Crystal & System & Method & Remark & Result \\
\hline
the reaction Si3H8* → SiH3SiH2* + SiH3* on Ni-terminated δ-Ni2Si(100) (axes b < a < c) precovered with 2.9 PF3 per nm² & 1.05 nm² cell & harmonic transition-state theory on optB88-vdW//rev-vdW-DF2 & the same calculation in rev-vdW-DF2 missed its lab check on clean surfaces' barriers; the layer rearranges into a higher form than its reference, and a lower one may exist; the barrier may be too low, as DFT didn't follow the whole path & log10 of the backward rate constant in s⁻¹ (300 °C, per site at unit coverages) 1.8; log10 of the reaction probability per collision from the gas (300 °C, if the layer doesn't block it) 0.0 \\
Pca2₁ HfO$_{2}$ with 6.25% Sr on cation sites, compensated by vacancies on 3.12% of O sites & (111) thin film, in-plane biaxial strain +2%, one Hf$_{30}$Sr$_{2}$O$_{62}$ quasirandom supercell, homogeneous ferroelectric switching along the polar/spacer layer-exchange path & LDA & not checked against measurements; the polar phase is strongly distorted & switching barrier 51.8 meV per formula unit; energy of the reversed state relative to the start, with the dopants left in place 40.4 meV per formula unit; spontaneous polarization (half the charge switched along c) 34.0 μC/cm² \\
fluorinated wurtzite ZnO(10$\bar{1}$0) with 11.9 F/nm² & ligand transfer F* + B(CH3)3 → CH3* + BF(CH3)2, which hands CH3 to a top Zn atom (originally bonded to 4 F and 1 O), 1.34 nm² slab cell & HSE06-D3(BJ)//r²SCAN+rVV10 & r2SCAN+rVV10 missed its lab check on barriers; a more strongly bound state lies off this path; the surface is metastable, as it has a lower form & overall barrier (largest rise from any state to a later one, desorption included) 0.64 eV \\
half-monolayer (2×1) phase of O in triply coordinated sites on W(110) & N atom (in C2H6N; bonded to 2 C, and to 2 W of the surface) of the adsorbed product of the step SiMe3(NMe2) → SiMe3* + NMe2*, adsorption density 0.88 nm⁻² & r²SCAN+rVV10 & the product may have lower forms & shortest bond length N-C 1.46 Å; longest bond length N-C 1.48 Å; shortest bond length N-W (to the surface) 2.16 Å; longest bond length N-W (to the surface) 2.23 Å; height above the adsorbate-free surface's top heavy atom 0.7 Å \\
reaction Ru(Me-amd)2(CO)2* → Ru(Me-amd)2(CO)* + CO* on Ru(0001) precovered with 10.1 H per nm² & 1.59 nm² cell, Me-amd: N,N'-dimethylacetamidinate & rev-vdW-DF2 & the search may have missed a lower arrangement of the layer & Ru-C distance in the transition state (breaking bond) 2.71 Å; magnitude of the transition state's imaginary frequency (rigid slab) 193 cm-1; net Bader charge on the adsorbate in the transition state -0.92 e; zero-point correction to the forward barrier -0.04 eV \\
amorphous Ga-Zn oxide (Ga:Zn = 1:1) & Zn atom (bonded to 4 O at 1.91 to 2.22 Å), defect-free, quenched sample 6 & r²SCAN with semicore states & such values missed their lab check; a learned potential made the glass & quadrupole coupling C_Q of ⁶⁷Zn 31.1 MHz \\
a-SiO$_{2}$ surface at a coverage of 4.1 OH/nm² & band of the symmetric C-H stretch of CH2 bonded to two C (mixed with the symmetric C-H stretch of CH3 bonded to C; one mode per cell) at the reacting site before the step O-H* + O-Si(nPr)Cl2* → (O)2Si(nPr)Cl* + HCl (earlier: Si(nPr)Cl3 binds at O-H and loses Cl as HCl), 1.5 nm² per periodic cell & r²SCAN+rVV10 & not checked against measurements; one small patch, and a learned potential made the glass & infrared intensity (per cell, field normal to the surface) 0.5 km/mol \\
cubic gallium arsenide & Se$_\text{As}$–V$_\text{Ga}$ center, charge 0, spin 1, about Cs symmetry, nucleus: As with 4 Ga at 2.45 to 2.48 Å, 4.09 Å from the atom with the most spin, mean of 2 alike & PBEsol on HSE06 geometries & the ground state is unsure & quadrupole coupling eQVzz/h of ⁷⁵As 10.1 MHz; net spin on the atom (in its Voronoi cell) 0.039 electrons \\